GGA-PBEsol run on Ba2SeSr2Te7Ti2 (space group P1) (remark: doubtful: the cell and its end members may not have kept one structure) finished: enthalpy of mixing ΔH_mix from the P21/m end members BaSrTiSe4 and BaSrTiTe4 = -2.409 meV per atom